Simulation summary

PBEsol on r²SCAN geometries run on Y atom inserted into amorphous Si₄O₅N₂, averaged over the lowest-energy site in each cell (remark: not checked against measurements; a learned potential made the glass) finished: (3+/+) thermodynamic transition level above the valence band edge = 0.64 eV
DD-RSH-CAM run on ordered Hf₀.₅Zr₀.₅O₂ (P1̄), interstitial Li, chemically ordered alloy (remark: a lower state may be missing; the carriers may be the host's own; this method missed its lab check) finished: (+/0) thermodynamic transition level above the valence band edge = 5.89 eV, donor ionization energy (+/0) = 0.63 eV